Compound	Space group	System	Theory	Work function [eV]
Ti6Ru5Ir	Immm	(001) surface, 6.5 Å film	HSE	4.6